{"compound": "Mn7O12", "space_group": "Im-3", "method": "r2SCAN+U", "Mn-3d N(EF) per eV per Mn atom": 0.34, "O-2p N(EF) per eV per O atom": 0.12}
{"compound": "CaFe₂Ga", "space_group": "Pmma", "method": "r2SCAN", "Ca-3d N(EF) per eV per Ca atom": 0.26, "Fe-3d N(EF) per eV per Fe atom": 0.72, "Ga-4s N(EF) per eV per Ga atom": 0.041, "Ga-4p N(EF) per eV per Ga atom": 0.41}
{"compound": "LaPtAuIn", "space_group": "F-43m", "method": "r2SCAN", "La-5d N(EF) per eV per La atom": 0.76, "La-4f N(EF) per eV per La atom": 0.075, "Pt-5d N(EF) per eV per Pt atom": 0.30, "Au-5d N(EF) per eV per Au atom": 0.10, "In-5s N(EF) per eV per In atom": 0.043, "In-5p N(EF) per eV per In atom": 0.83}
{"compound": "SrPt₂P", "space_group": "P6₂22", "method": "r2SCAN", "Sr-4d N(EF) per eV per Sr atom": 0.24, "Pt-5d N(EF) per eV per Pt atom": 0.34, "P-3p N(EF) per eV per P atom": 0.44}
{"compound": "Ca2In3Ge2", "space_group": "Cmmm", "method": "r2SCAN", "Ca-3d N(EF) per eV per Ca atom": 0.32, "In-5s N(EF) per eV per In atom": 0.11, "In-5p N(EF) per eV per In atom": 0.36, "Ge-4s N(EF) per eV per Ge atom": 0.057, "Ge-4p N(EF) per eV per Ge atom": 0.23}
{"compound": "Ho₂Au₂In", "space_group": "P4/mbm", "method": "r2SCAN", "Ho-5d N(EF) per eV per Ho atom": 0.82, "Au-5d N(EF) per eV per Au atom": 0.068, "In-5s N(EF) per eV per In atom": 0.038, "In-5p N(EF) per eV per In atom": 0.45}
{"compound": "ordered PtIn₀.₅Ga₀.₅", "space_group": "Pmmn", "method": "r2SCAN", "Pt-5d N(EF) per eV per Pt atom": 0.16, "In-5s N(EF) per eV per In atom": 0.089, "In-5p N(EF) per eV per In atom": 0.24, "Ga-4s N(EF) per eV per Ga atom": 0.082, "Ga-4p N(EF) per eV per Ga atom": 0.27}
{"compound": "Sc₄HfGa₅", "space_group": "P4/mmm", "method": "r2SCAN", "Sc-3d N(EF) per eV per Sc atom": 0.84, "Hf-5d N(EF) per eV per Hf atom": 0.86, "Ga-4s N(EF) per eV per Ga atom": 0.032, "Ga-4p N(EF) per eV per Ga atom": 0.23}
{"compound": "LaCuAuGa₂", "space_group": "Imm2", "method": "r2SCAN", "La-5d N(EF) per eV per La atom": 1.12, "La-4f N(EF) per eV per La atom": 0.095, "Cu-3d N(EF) per eV per Cu atom": 0.14, "Au-5d N(EF) per eV per Au atom": 0.11, "Ga-4s N(EF) per eV per Ga atom": 0.050, "Ga-4p N(EF) per eV per Ga atom": 0.44}
{"compound": "Ba₆Au₃Br₂", "space_group": "C2/m", "method": "r2SCAN", "Ba-5d N(EF) per eV per Ba atom": 0.69, "Au-5d N(EF) per eV per Au atom": 0.014, "Br-4p N(EF) per eV per Br atom": 0.037}
{"compound": "LaPdAgSn2", "space_group": "I-4m2", "method": "r2SCAN", "La-5d N(EF) per eV per La atom": 0.63, "La-4f N(EF) per eV per La atom": 0.097, "Pd-4d N(EF) per eV per Pd atom": 0.22, "Ag-4d N(EF) per eV per Ag atom": 0.060, "Sn-5s N(EF) per eV per Sn atom": 0.042, "Sn-5p N(EF) per eV per Sn atom": 0.33}
{"compound": "NiCu₃", "space_group": "P6₃/mmc", "method": "r2SCAN", "Ni-3d N(EF) per eV per Ni atom": 0.69, "Cu-3d N(EF) per eV per Cu atom": 0.15}